Crystal  Space group  Theory  Remark  Direction-averaged hole mass m_h (harmonic mean) [m_0]
ordered Hf0.5Ti0.5S2  No. 11  r2SCAN  doubtful  0.659